DFT results

compound  space group  case  method  remark  Fermi contact hyperfine coupling a_iso of ¹⁷O [MHz]  electron–nuclear dipolar coupling constant T for ¹⁷O (A∥ = A_iso + 2T) [MHz]  ¹⁷O quadrupole coupling constant [MHz]  net spin within the atom's Voronoi cell [electrons]
β-gallium oxide  -  Nᵢ, charge +1, spin 1, about Cs symmetry, nucleus: O with 4 Ga at 1.89 to 2.10 Å, 2.81 Å from the atom with the most spin, mean of 2 alike  PBEsol on HSE06 geometries  -  -5.32  -2.64  -2.60  0.032
HfSiO4  I41/amd  vacancy of O next to a vacancy of Si, charge -1, spin 1/2, about C1 symmetry, nucleus: O with 2 Hf at 2.05 to 2.13 Å and 1 O at 2.22 Å, with the most spin  PBEsol on HSE06 geometries  this charge is never the stable one  -44.0  -111  -12.1  0.747